Simulation summary

an As vacancy with added O near the interface of Al2O3 on As-terminated GaAs(001), 0.7 Å into the GaAs from interface 1, the upper As-terminated (001) face of GaAs against Al2O3 by HSE06 (remark: one site in one model; the glass itself may hold the carrier; this method missed its lab check) -> (+1/-1) charge transition level above the VBM of GaAs 0.56 eV